r2SCAN+rVV10 run on NpHBr6 (C2/m, monoclinic) finished: nearest neighbours (H–Br) = 1.71 Å, nearest neighbours (Np–Br) = 2.63 Å
r2SCAN run on TiSn2 (Fddd, orthorhombic) finished: nearest neighbours (Ti–Ti) = 2.84 Å, nearest neighbours (Ti–Sn) = 2.87 Å
r2SCAN+rVV10 run on CsEuS2 (P63/mmc) finished: nearest neighbours (Eu–S) = 2.83 Å, nearest neighbours (Cs–S) = 3.49 Å
r2SCAN run on La2YbSi2 (P4/mbm, tetragonal) finished: nearest neighbours (Si–Si) = 2.42 Å, nearest neighbours (Yb–Si) = 3.13 Å, nearest neighbours (La–Si) = 3.23 Å
r2SCAN run on ZrNb2Mo (P4/mmm, tetragonal) finished: nearest neighbours (Nb–Mo) = 2.77 Å, nearest neighbours (Zr–Nb) = 3.02 Å
r2SCAN run on NaTlMgF6 (P42nm) finished: nearest neighbours (Mg–F) = 1.99 Å, nearest neighbours (Tl–F) = 2.17 Å, nearest neighbours (Na–F) = 2.22 Å
r2SCAN run on BaCu2(PO4)2 (P-1) finished: nearest neighbours (P–O) = 1.50 Å, nearest neighbours (Cu–O) = 1.89 Å, nearest neighbours (Ba–O) = 2.70 Å
r2SCAN run on Ag2Cr3TaS8 (P222_1, orthorhombic) finished: nearest neighbours (Cr–S) = 2.37 Å, nearest neighbours (Ta–S) = 2.37 Å, nearest neighbours (Ag–S) = 2.41 Å
r2SCAN run on TaNb2Mn8Al (P3m1, trigonal) finished: nearest neighbours (Mn–Mn) = 2.40 Å, nearest neighbours (Mn–Al) = 2.84 Å, nearest neighbours (Ta–Nb) = 2.84 Å, nearest neighbours (Nb–Mn) = 2.86 Å
r2SCAN+rVV10 run on AlPSe3 (C2/m, monoclinic) finished: nearest neighbours (P–Se) = 2.31 Å, nearest neighbours (Al–Se) = 2.43 Å
r2SCAN+rVV10 run on C16H15ClN2OS (P-1) finished: nearest neighbours (H–N) = 1.02 Å, nearest neighbours (C–H) = 1.08 Å, nearest neighbours (C–O) = 1.23 Å, nearest neighbours (C–N) = 1.33 Å, nearest neighbours (C–C) = 1.38 Å, nearest neighbours (C–S) = 1.68 Å
r2SCAN run on Cs2NaIrF6 (R-3m) finished: nearest neighbours (Ir–F) = 2.02 Å, nearest neighbours (Na–F) = 2.22 Å, nearest neighbours (Cs–F) = 3.13 Å
r2SCAN+rVV10 run on Na2MgThTe4 (P2/m, monoclinic) finished: nearest neighbours (Mg–Te) = 3.02 Å, nearest neighbours (Th–Te) = 3.10 Å, nearest neighbours (Na–Te) = 3.17 Å
r2SCAN+rVV10 run on C10H18N4O2 (P2_12_12, orthorhombic) finished: nearest neighbours (H–N) = 1.02 Å, nearest neighbours (C–H) = 1.09 Å, nearest neighbours (C–O) = 1.23 Å
r2SCAN run on Ti3VN4 (Pm-3m, cubic) finished: nearest neighbours (Ti–N) = 2.11 Å, nearest neighbours (V–N) = 2.11 Å
r2SCAN run on CsCmNb2O7 (Pmc2_1, orthorhombic) finished: nearest neighbours (Nb–O) = 1.76 Å, nearest neighbours (Cm–O) = 2.32 Å, nearest neighbours (Cs–O) = 2.99 Å